Simulation summary

DFT-PBEsol run on NiTl2F6 in P-3m1 finished: compression modulus = 30 GPa
DFT-PBEsol run on Rh2CoRuAl4 in R-3m finished: compression modulus = 210 GPa
MACE-MPA-0 (machine-learned potential) run on Co8Ag in I4/mmm finished: compression modulus = 169 GPa
MACE-MPA-0 (machine-learned potential) run on Ba4Ga3Si in Pmm2 finished: compression modulus = 22 GPa
SevenNet-0 (machine-learned potential) run on RuCo2NiAl4 in P4/mmm finished: compression modulus = 190 GPa
PET-OMat-S (machine-learned potential) run on FeCo2Ga3 in P4/mmm finished: compression modulus = 174 GPa
DFT-PBEsol run on Sr3Mg4Y in P4/mmm finished: compression modulus = 25 GPa
DFT-r2SCAN run on dicesium uranyl tetrabromide in C2/m finished: compression modulus = 13 GPa